Ca2PI [R-3m, rhombohedral]
functional: r²SCAN+rVV10
electron effective mass m*: 0.47 m₀

Ba2YNbO6 [Fm-3m]
functional: r²SCAN
electron effective mass m*: 0.78 m₀

Zn2Si2As3P [Fmm2, orthorhombic]
functional: r²SCAN+D4
electron effective mass m*: 0.20 m₀

copper iron sulfide [P-4m2, tetragonal]
functional: r²SCAN+rVV10
electron effective mass m*: 1.54 m₀

AuLi3Te2 [Ibam, orthorhombic]
functional: r²SCAN
electron effective mass m*: 0.44 m₀

Li2Zn3O4 [Pmm2]
functional: r²SCAN
electron effective mass m*: 0.33 m₀

RbMg4Sb3 [P4/mmm]
functional: r²SCAN+rVV10
electron effective mass m*: 0.39 m₀

palladium(II) oxychloride [I41/amd, tetragonal]
functional: r²SCAN
electron effective mass m*: 1.75 m₀

SrCu2O2 [I41/amd]
functional: r²SCAN
electron effective mass m*: 0.90 m₀

AgYBaTe3 [Cmcm, orthorhombic]
functional: r²SCAN
electron effective mass m*: 0.61 m₀

CuYSe2 [P3m1, trigonal]
functional: r²SCAN
electron effective mass m*: 0.80 m₀

PbSb2O4 [C2/m, monoclinic]
functional: r²SCAN+rVV10
electron effective mass m*: 0.57 m₀

cristobalite-type boron phosphate
functional: r²SCAN
electron effective mass m*: 0.57 m₀

silver aluminate [I-42d, tetragonal]
functional: r²SCAN
electron effective mass m*: 0.38 m₀

NbTe4I [P-1]
functional: r²SCAN+D4
electron effective mass m*: 0.89 m₀

SnI2 [Pmmn]
functional: r²SCAN
electron effective mass m*: 0.24 m₀

InY3Sb4O16 [P2, monoclinic]
functional: r²SCAN
electron effective mass m*: 0.39 m₀

RhScTe [F-43m, cubic]
functional: r²SCAN
electron effective mass m*: 0.57 m₀

AgRb2Br3 [Pnma, orthorhombic]
functional: r²SCAN+rVV10
electron effective mass m*: 0.38 m₀

ThCuLiI6 [P3, trigonal]
functional: r²SCAN
electron effective mass m*: 2.24 m₀

1T-ZrS2 [P-3m1]
functional: r²SCAN+rVV10
electron effective mass m*: 0.73 m₀

cubic perovskite lithium barium hydride
functional: r²SCAN, without spin-orbit coupling
electron effective mass m*: 0.43 m₀

GeSiAs2 [P63/mmc, hexagonal]
functional: r²SCAN+rVV10
electron effective mass m*: 0.27 m₀

PbS [Cmcm]
functional: HSE06 with spin-orbit coupling where it matters
electron effective mass m*: 0.24 m₀
experimental value: PbS (Fm-3m): electron mass 0.1 m_e

Cs2TlBiI6 [R-3]
functional: r²SCAN+rVV10
electron effective mass m*: 0.42 m₀

fergusonite YNbO4 [C2/c]
functional: r²SCAN
electron effective mass m*: 1.70 m₀

Sr2H2S3 [P-3m1, trigonal]
functional: r²SCAN
electron effective mass m*: 0.53 m₀

mercury(II) molybdate [C2/c, monoclinic]
functional: r²SCAN
electron effective mass m*: 0.86 m₀

γ-palladium(II) chloride
functional: r²SCAN+rVV10
electron effective mass m*: 0.70 m₀

V2Tl2Cs2O7 [R-3m, rhombohedral]
functional: r²SCAN
electron effective mass m*: 1.75 m₀

zinc indium sulfide [R3m, rhombohedral]
functional: r²SCAN
electron effective mass m*: 0.19 m₀

zincblende beryllium telluride
functional: r²SCAN
electron effective mass m*: 0.37 m₀